Simulation summary

DFT (PBE) gives a (0001) slab of Pd2Ba in P6/mmm a γ_surf of 0.80 J/m².
r2SCAN meta-GGA gives a (111) slab of IrTiGe in Pnma a γ_surf of 1.88 J/m².
r2SCAN meta-GGA gives the (001) surface of K4Zr6SbTe11 in Pm (another cut) a γ_surf of 0.43 J/m².
r2SCAN meta-GGA predicts that the (041) surface of La4NiN in Cmcm (no spin) has a γ_surf of 0.84 J/m².
r²SCAN+rVV10 gives a (110) slab of Be4LaCsN4 in P4/mcc a γ_surf of 0.96 J/m².
r²SCAN+rVV10 predicts that a (331) slab of BiPdSrBa in F-43m (remark: perhaps lowered by a distortion) has a γ_surf of 0.51 J/m².
r²SCAN+rVV10 gives a (10-4) slab of BiSCl (bismuth sulfochloride) in P21/m a γ_surf of 0.26 J/m².
r2SCAN meta-GGA predicts that the (010) surface of Li2Mo5Ni12 in Immm (no spin) has a γ_surf of 0.65 J/m².